Calculated properties

Task: estimate the HSE06 on r2SCAN+rVV10 geometries result for a GaSe multilayer of 4 layers stacked AbbA-CaaC-AccA-CbbC (stacking sequence read from the bottom up, capital letters denote anions) (remark: not checked against measurements).
Answer: layer-projected weight of the conduction band minimum (CBM) on layer 1 from the bottom 19 %, layer-projected weight of the conduction band minimum (CBM) on layer 2 from the bottom 31 %, layer-projected weight of the conduction band minimum (CBM) on layer 3 from the bottom 31 % and layer-projected weight of the conduction band minimum (CBM) on layer 4 from the bottom 19 %